Simulation summary

RhIn₂ in Pnma, No. 62; BEEF-vdW; formation energy: -0.29 eV/atom